DFT results

Ba2SrTl3S3Cl3 (space group Cm) by sX-LDA → mixing energy relative to SrTlSCl and BaTlSCl in the R3m structure -0.659 meV per atom